[HISS] F6FeFr in #148, lattice parameters set to FrOsF6 values: net magnetization = 0.38 Bohr magnetons per atom